First-principles data

formula  case  method  remark  result
clean RuO$_{2}$(110)  surface O atom (bonded to 3 Ru; 2.4 Å below the surface's top heavy atom; one of 6 alike)  r2SCAN ΔSCF on r2SCAN+rVV10 geometries  -  O 1s core-electron binding energy (CEBE) from E$_{F}$ on a scale anchored to one measured line 529.17 eV; O 1s binding energy shift relative to the substrate peak -0.19 eV; O 1s BE shift from the substrate line (initial-state part only) -0.12 eV; screening component of the substrate-referenced oxygen 1s binding-energy shift -0.07 eV
adsorbate-free Ir(111)  O atom (bonded to H and C, and to Ir of the surface; donating an H bond to O) of intact adsorbed acetylacetone (enol), adsorbed at an areal density of 0.98/nm²  RPBE ΔSCF on r2SCAN+rVV10 geometries  its lab check passed, but had no case like this  O 1s core-electron binding energy (CEBE) from E$_{F}$ on a scale anchored to one measured line 532.08 eV
dehydrated a-SiO$_{2}$ surface carrying free OH groups (1.4 per nm²) alongside strained, exposed Si atoms  O atom (bonded to C, and to Si of the surface) of intact adsorbed CF3COOH, adsorbed at an areal density of 0.69/nm²  HSE06 ΔSCF on r2SCAN+rVV10 geometries  its lab check passed, but had no case like this; one small patch, and a learned potential made the glass; the surface is metastable, as it has a lower form; at best metastable, as a reacted form is lower  O 1s core-electron binding energy (CEBE) from the adsorbate-free substrate's vacuum level on a scale anchored to one measured line 540.51 eV; O 1s binding energy shift relative to the substrate peak 2.35 eV
hydroxylated monoclinic HfO2(-111), with 2.3 terminal OH and 2.3 bridging OH per nm²  O atom (bonded to H and C, and to Hf of the surface; donating an H bond to O) of intact adsorbed iPrOH, coverage 0.76 per nm²  r2SCAN ΔSCF on r2SCAN+rVV10 geometries  its lab check passed, but had no case like this  O 1s core-electron binding energy (CEBE) from the adsorbate-free substrate's vacuum level on a scale anchored to one measured line 537.62 eV; O 1s binding energy shift relative to the substrate peak 2.42 eV; O 1s BE shift from the substrate line (initial-state part only) 1.13 eV; screening component of the substrate-referenced oxygen 1s binding-energy shift 1.29 eV
α-Al$_{2}$O$_{3}$ (0001) (hydroxylated, bridging OH: 15.3 nm⁻²)  O atom (in C8H10O2Ru; bonded to C; one of 2 alike) of the adsorbed product of the step Ru(dmbd)(CO)3 → Ru(dmbd)(CO)2* + CO (dmbd = 2,3-dimethylbutadiene), adsorbed at an areal density of 0.73/nm²  PBEsol ΔSCF on r2SCAN+rVV10 geometries  its lab check passed, but had no case like this; the product may have lower forms  O 1s core-electron binding energy (CEBE) from the adsorbate-free substrate's vacuum level on a scale anchored to one measured line 537.68 eV; O 1s binding energy shift relative to the substrate peak 3.34 eV
bare Mo(110)  O atom (bonded to H and C, and to Mo of the surface) of intact adsorbed MeOH, coverage 0.89 per nm²  RPBE ΔSCF on r2SCAN+rVV10 geometries  at best metastable, as a reacted form is lower  O 1s core-electron binding energy (CEBE) from E$_{F}$ on a scale anchored to one measured line 533.46 eV
Si(100)-(2×1) slab with one OH at the same end of every dimer in a row and one H at the opposite end  surface O atom (bonded to H and Si, and to Hf of the adsorbate; level with the adsorbate-free surface's top heavy atom; one of 2 alike) beside intact adsorbed HfF4, adsorbed at an areal density of 0.85/nm²  r2SCAN ΔSCF on r2SCAN+rVV10 geometries  its lab check passed, but had no case like this  O 1s core-electron binding energy (CEBE) from the adsorbate-free substrate's vacuum level on a scale anchored to one measured line 537.46 eV
adsorbate-free W(110)  O atom (in C5MoO5; bonded to C; one of 3 alike) of reacted Mo(CO)6 (split into C5MoO5 (on W) and CO (on W)), adsorbed at an areal density of 0.88/nm²  PBEsol ΔSCF on r2SCAN+rVV10 geometries  its lab check passed, but had no case like this; other products may be lower  O 1s core-electron binding energy (CEBE) from E$_{F}$ on a scale anchored to one measured line 532.33 eV
amorphous InGaZnO4 with 6.9 OH per nm²  surface O atom (bonded to H and Ga, and to Zr of the adsorbate; 0.9 Å below the adsorbate-free surface's top heavy atom) beside intact adsorbed Zr(NMe2)4, coverage 0.86 per nm²  r2SCAN ΔSCF on r2SCAN+rVV10 geometries  its lab check passed, but had no case like this; one small patch, and a learned potential made the glass; the surface is metastable, as it has a lower form; at best metastable, as a reacted form is lower  O 1s core-electron binding energy (CEBE) from the adsorbate-free substrate's vacuum level on a scale anchored to one measured line 536.19 eV; O 1s binding energy shift relative to the substrate peak 1.64 eV; O 1s BE shift from the substrate line (initial-state part only) 0.56 eV; screening component of the substrate-referenced oxygen 1s binding-energy shift 1.08 eV
adsorbate-free Rh(111)  O atom (bonded to H and C, and to Rh of the surface) of intact adsorbed MeOH, adsorbed at an areal density of 1.01/nm²  r2SCAN ΔSCF on r2SCAN+rVV10 geometries  -  O 1s core-electron binding energy (CEBE) from E$_{F}$ on a scale anchored to one measured line 533.00 eV
0.25 ML O(hcp)/Ru(0001)-(2×2)  O atom (in CH3O3S; bonded to S, and to Ru of the surface; one of 3 alike) of reacted MeSO3H (split into CH3O3S (on Ru) and H (on O)), adsorbed at an areal density of 0.99/nm²  RPBE ΔSCF on r2SCAN+rVV10 geometries  its lab check passed, but had no case like this; other products may be lower  O 1s core-electron binding energy (CEBE) from E$_{F}$ on a scale anchored to one measured line 532.12 eV
MIM structure with a monoclinic HfO$_{2}$(010) dielectric, TiN(001) electrodes and 7.5 × 10¹⁴ cm⁻² of excess O  O atom (bonded to 4 Hf at 2.06 to 2.38 Å; 4.5 Å into the monoclinic HfO2(010) from the electrode's outer plane) in a stack  PBEsol ΔSCF on r2SCAN geometries  atoms' shifts narrowly missed their lab check; one small model of the interface; the oxide's binding energies are probably too high  BE(O 1s) from the Fermi level after calibration against a single measured line 530.94 eV